m-hafnia, hafnium-site cadmium, net spin 1 μB at charge +1 and 0 μB at charge 0
functional: r2SCAN meta-GGA
remark: the same atoms are lower as another defect; the host also self-traps holes; such energies were too low in their lab check
vertical optical ionization energy, hole to the valence band, initial charge state +1: 0.97 eV